DFT results

Crystal; Symmetry; Case; Method; Remark; Result
CdSn2MgTe4; P2/m; -; DFT (PBEsol); -; bulk modulus 49 GPa
Fe3WTi2; P4/mmm; -; MACE-MPA-0 (machine-learned potential); -; "elastic constant C44 96.35 GPa; Poisson's ratio (Hill average) 0.306; longitudinal speed of sound in a polycrystal 5.495 km/s; transverse speed of sound in a polycrystal 2.906 km/s; elastic Debye temperature 410.4 K"
AlAsSSe3; P1; -; HSE06 hybrid DFT; -; calculated band gap 1.97 eV
SnCa4Te5; I4/mmm; at 4.5 GPa; r2SCAN meta-GGA; -; "lattice constant a 4.382 Å; lattice constant c 31.07 Å; density 5.104 g/cm³; mean distance to the nearest neighbour 3.097 Å; shortest distance from Te to its first shell of neighbours 3.095 Å; longest distance from Te to its first shell of neighbours 3.116 Å"
AuLi2Sb; F-43m; +0.75% uniaxial strain along [110]; SevenNet-l3i5 (machine-learned potential); -; "energy relative to the unstrained cell 0.042 meV/atom; uniaxial stress, positive in tension 0.099 GPa"
AlMo6Si; P4/mmm; -; PET-OMAD-S (machine-learned potential); doubtful: the cell is unstable against strain in DFT; "elastic constant C11 213.7 GPa; elastic constant C12 249.6 GPa; elastic constant C13 226.0 GPa; elastic constant C33 240.2 GPa; elastic constant C44 69.63 GPa"
Tl2AuAgTe8; P-1; -; DFT (PBEsol); -; "density 8.336 g/cm³; mean distance to the nearest neighbour 2.825 Å; lattice constant a 6.759 Å; lattice constant b 6.862 Å; lattice constant c 8.675 Å; mean distance from the Tl site to its 6 nearest neighbours 3.072 Å"
Ga4Se3S; P6_3mc; +1.2% uniaxial strain along [1-100]; rev-vdW-DF2; -; volume 24.3 Å³ per atom